Computed values

AgGaS₂ (space group Fd-3m), (311) facet by r2SCAN meta-GGA (remark: perhaps lowered by a distortion) -> surface formation energy 0.30 J m⁻²
F₇SiV (space group C2/c) by r²SCAN+U (remark: the magnetic order is undecided) -> largest local moment 1.55 μ_B, μ_0M_s 0.21 T, FM stabilisation energy against the most favourable competing order 0.0 meV per magnetic atom
Cu4BeO5 (space group I-4m2) by r²SCAN+U -> mean atomic volume 9.9 Å³/atom
Co₂FeO₆Sb (space group Pna2₁) by r²SCAN+U -> B0 171 GPa
ZrMo2O5 (space group P-1) by r2SCAN meta-GGA -> calculated density 6.48 g/cm³, energy above the lowest-energy combination of other phases 78 meV per atom, cohesive energy per atom 6.41 eV atom⁻¹, total density of states (TDOS) at EF 0.13 per eV per atom
ordered Cs₀.₈₇₅Li₀.₁₂₅Ge (space group Pa-3) by HSE06 hybrid DFT -> computed lowest direct bandgap 1.80 eV
AlRbSiTe₄ (space group I222) by AFQMC on cohesion (against r²SCAN) -> AFQMC correction to the cohesive energy 0.06 eV atom⁻¹
AlH₄Li (space group Pnc2) by r2SCAN meta-GGA -> enthalpy of formation -0.22 eV atom⁻¹ [measured: AlH4Li (P21/c): formation enthalpy -116.3 kJ/mol (298.15 K)]
Bi₂S₂Te (space group Pnma) by r²SCAN+rVV10 -> computed lowest direct bandgap 1.32 eV
CoCrF7 (space group C2/m) by HSE06+D3 -> mean atomic volume 12.6 Å³/atom
LaNiSb (space group F-43m), (110) surface, no spin by r2SCAN meta-GGA -> surface formation energy 0.98 J m⁻²
CuFeO₅V (space group Pnma) by r2SCAN meta-GGA -> enthalpy of formation -1.81 eV atom⁻¹
B₂CMo₃ (space group Cmmm) by r2SCAN meta-GGA -> shear modulus G 180 GPa, Young's modulus E 457 GPa
Cu2ZrO5 (space group Cc) by r2SCAN meta-GGA -> calculated density 5.77 g/cm³, energy above the lowest-energy combination of other phases 105 meV per atom, cohesive energy per atom 5.15 eV atom⁻¹
BiO₄Pt (space group P1) by r²SCAN+rVV10 -> calculated density 10.25 g/cm³, energy above the lowest-energy combination of other phases 61 meV per atom, cohesive energy per atom 4.29 eV atom⁻¹, total density of states (TDOS) at EF 0.22 per eV per atom
B₆Er₂Mn₃Re₄ (space group R-3m) by r2SCAN meta-GGA (remark: 4f moments left out) -> largest local moment 3.58 μ_B, μ_0M_s 0.00 T, magnitude of the spin polarisation P at the Fermi energy 0.00 %, FM stabilisation energy against the most favourable competing order -30 meV per magnetic atom
TaMoCo4ZnGa (space group P4/mmm), double counting: fixed, bands: pbesol, kelvin: 600 by PBEsol+DMFT at 600 K with a fixed double counting, paramagnetic -> DMFT bandgap Eg in the PM phase 0.0 eV, DMFT mass renormalization 1.92, linear specific-heat coefficient γ (DMFT, per f.u.) 61.3 mJ/(mol K²), max. long-lived local moment mz (DMFT, PM phase) 0.54 μ_B, largest DMFT instantaneous local moment m_inst along the spin quantisation axis 1.76 μ_B
Lu₃O₄ (space group P-1) by r2SCAN meta-GGA -> enthalpy of formation -3.62 eV atom⁻¹
GeNTi₂ (space group P6₃/mmc) by r2SCAN meta-GGA -> enthalpy of formation -1.30 eV atom⁻¹
Sr2BiFeO6 (space group P21/c) by r²SCAN+U -> energy above the lowest-energy combination of other phases -16 meV per atom
F₆HfSn (space group R-3), (01-12) facet by r2SCAN meta-GGA -> ionization potential (IP) 7.10 eV
Cu₆HfO₈ (space group Fm-3m) by r²SCAN+U -> largest local moment 0.62 μ_B, μ_0M_s 0.00 T, FM stabilisation energy against the most favourable competing order -51.9 meV per magnetic atom
NiRb₂Se₃ (space group P-1) by r2SCAN meta-GGA -> total magnetic moment per atom 0.00 μ_B/atom
LaO₆TiV (space group P-1) by r²SCAN+rVV10 -> computed E_gap 3.05 eV